Calculated properties

## CaF<sub>2</sub> (111) with a Cr<sub>3</sub>C (010) overlayer
r²SCAN+rVV10 results
shortest nearest-neighbour distance across the interface: 1.97 Å
interface dipole (ID): 2.10 eV